spin-polarized r2SCAN+rVV10 on geometries relaxed without spin gives a RuAl(110)/FE-Hf0.5Zr0.5O2(001) (Pca2_1)/RuAl(110) junction at zero bias (short circuit) (8 cation planes thick, ordered alloy, CsCl-type RuAl strained to fit the film, abrupt single-domain model, polarization counted from cubic fluorite, with 1/2 O removed and 1/2 N added for each outermost cation at its top interface, polarized toward the top interface) (remark: not checked against measurements; includes any change in the interface's reconstruction) an energy change from the stoichiometric interface (relative to O2 and N2 at 0 K, uncorrected) of 2.49 eV per O replaced.
rev-vdW-DF2 predicts that the reaction MoCp(CO)2(NO)* → MoCp(CO)2* + NO* on Mo(110) precovered with 9.1 CO per nm² (slab cell with a surface area of 1.75 nm²) (remark: this method missed its lab check on clean surfaces' barriers; an adsorbed state may be short-lived; the barrier may be too high, as the path starts above the reactants' lowest state; the saddle has no imaginary mode on a rigid slab; a lower path, on which other bonds change too, may exist) has a reaction barrier measured from the adsorbed reactant of 1.72 eV.